Computed values

[r2SCAN+rVV10] AlBe2CuTe4 [I-42m, tetragonal]: volume = 24.8 Å³ per atom
[PBEsol] TcMo2Ge (101) [P4_2/mmc, tetragonal]: surface energy = 2.51 J/m²
[r2SCAN] VB [I41/amd], (116) surface: surface energy = 3.87 J/m²
[revTPSS] Ni3FeB2 [Fmm2, orthorhombic]: calculated band gap = 0.00 eV